First-principles data

According to r2SCAN, fcc Pu has an ω_p of 5.27 eV, a Fermi velocity v_F (rms) of 3.37 ×10⁵ m/s and a ρλ of 6.71 ×10⁻¹⁶ Ω m².